Calculated properties

At the G0W0@ωB97X-D3(BJ)//ωB97X-D3(BJ) level, gaseous ZnEtPh (name: ethyl(phenyl)zinc) (remark: not checked against measurements) shows a binding energy of occupied level 2 (counted from the highest, with levels of like energy grouped) of 9.1 eV, a binding energy of occupied level 3 (counted from the highest, with levels of like energy grouped) of 10.8 eV, a binding energy of occupied level 4 (counted from the highest, with levels of like energy grouped) of 11.9 eV, a binding energy of occupied level 5 (counted from the highest, with levels of like energy grouped) of 12.3 eV, a binding energy of occupied level 6 (counted from the highest, with levels of like energy grouped) of 12.3 eV and a binding energy of occupied level 7 (counted from the highest, with levels of like energy grouped) of 12.6 eV.

According to r2SCAN, an In atom (bonded to 5 O; 3.77 Å from the defect) at an O vacancy holding two H (charge 0; as two H on metals; the missing O was bonded to 2 In and 2 Zn; nearest metals Zn at 2.1 Å, In at 2.3 Å, In at 2.5 Å, In at 3.0 Å and Zn at 3.3 Å) in amorphous In-Zn-O with In:Zn = 2:1 (remark: not checked against measurements; a learned potential made the glass; includes a lasting rearrangement of the glass; with the core hole its sign may differ) has an initial-state In 1s binding-energy shift (relative to its element's mean in the defect-free film) of 0.30 eV and an initial-state In 1s binding-energy shift (relative to the same atom without the defect) of 0.17 eV.